Calculated properties

Task: estimate the harmonic transition-state theory on RPBE//rev-vdW-DF2 result for CH<sub>3</sub>CHCH* → CH<sub>3</sub>CCH* + H* on Ru(10-11).
Answer: log10 of the forward rate coefficient in s⁻¹ at 200 °C 10.8, log10 of the forward rate coefficient in s⁻¹ at 300 °C 11.2, log10 of the forward rate coefficient in s⁻¹ at 400 °C 11.5 and log10 of the reverse reaction rate per site in s⁻¹ at unit coverages and 300 °C 5.8